compound, space group, case, theory, electron band mass [m₀]
YSc4In3N8, Pm, -1% biaxial strain in the (001) plane, PBEsol, 0.41